First-principles data

MgZnW2O8 (P2) by DFT (r2SCAN) (remark: doubtful) -> reciprocal of the direction-averaged inverse hole effective mass 2.291 m_0
YMoN3 (Pmc21) by DFT (r2SCAN) -> reciprocal of the direction-averaged inverse hole effective mass 1.139 m_0
BaSrNi2O6 (P-6m2, hexagonal) by DFT (PBEsol) (remark: doubtful) -> reciprocal of the direction-averaged inverse hole effective mass 4.817 m_0
ZrPt2Se5Te (Cm, monoclinic), 2D sheet, thickness of 2 layers by rVV10 -> reciprocal of the direction-averaged inverse hole effective mass 0.515 m_0